DFT results

Task: estimate the DFT (r2SCAN) result for boundary diffusion of Ag along the Σ5 (001) TGB in face-centered cubic Cu (remark: this method missed its lab check).
Answer: Q ∥ [310] (incl. any defect formation) 0.94 eV, Q ∥ [-130] (incl. any defect formation) 1.06 eV, minimum activation energy over directions, referenced to bulk diffusion -0.86 eV and activation energy of the triple product sδD_gb minus that of bulk diffusion (easiest direction) -1.38 eV

Task: estimate the PBEsol on HSE06 geometries result for a Si dopant on an Al site next to a Ti dopant on an Al site in 2H-AlN (charge +1, spin 1/2, about C1 symmetry, nucleus: Al with 4 N at 1.88 to 1.90 Å, 3.02 Å from the atom with the most spin).
Answer: net unpaired spin inside the atomic Voronoi polyhedron 0.006 electrons

Task: estimate the r2SCAN+rVV10 result for the reaction Al(dmae)2* + F* + Hdmae(g) → Al(dmae)3* + HF(g) (dmae = 2-dimethylaminoethoxide) at a top Al atom (originally bonded to 3 O and 3 F) on fluorinated α-Al2O3 (0001) surface with an F coverage of 15.3 nm⁻² (surface unit cell of 1.37 nm²) (remark: not checked against measurements; a state may be metastable; crowded by its periodic images).
Answer: ΔE of ligand uptake 0.63 eV

Q: What does optB88-vdW on rev-vdW-DF2 geometries give for an ordered monolayer of the alcohol C12H26O (R-OH → RO* + ½ H2, R = dodecyl) on bare Ag(111) (4.63 molecules per nm², 1 per cell) (remark: this kind of calculation missed its lab check; such changes were mostly too negative; noisy by about 0.05 eV)?
A: The work function shift relative to the uncoated surface is -0.86 eV.

Q: What does PW6B95-D3(BJ)//ωB97X-D3(BJ) give for the reaction of MoCl2I3 with HI to form MoClI4 and HCl in the gas phase (remark: the same calculation in ωB97M-V missed its lab check on transition metals' reaction enthalpies)?
A: The enthalpy of reaction at 298 K is -13.3 kJ/mol.

Q: What does DFT-PBEsol give for an isolated Cr adatom at a close-packed step edge of Pt(100) (remark: the same calculation in r2SCAN+rVV10 missed its lab check on metal adatoms)?
A: The adatom adsorption energy at the lower step edge, referenced to the isolated atom (negative if bound) is -4.956 eV.

Task: estimate the rev-vdW-DF2 result for atomic H adsorbed on Co/Si-terminated CoSi(100) precovered with 3.2 Me-amd per nm² (1.56 nm² cell, Me-amd: N,N'-dimethylacetamidinate) (remark: the layer rearranges into a lower form than its reference).
Answer: shortest interfacial H–Co bond, adsorbate H to surface Co 1.51 Å

Task: estimate the HSE06 on r2SCAN+rVV10 geometries result for antipolar orthorhombic (Pbca) Hf0.5Zr0.5O2 with La on 6.25% of the cation sites and Cl on 3.12% of the anion sites (stress-free, one quasi-random Hf15Zr15La2O62Cl2 cell) (remark: not checked against measurements).
Answer: energy relative to the polar o-phase (Pca2_1) -13.3 meV per formula unit